Calculated properties

Formula & Symmetry & Theory & Color coordinate L* & a* & b* value & C*ab \\
\hline
Ba2Ge2Bi & Cmmm & r2SCAN+rVV10 & 70 & -1 & -4 & 4 \\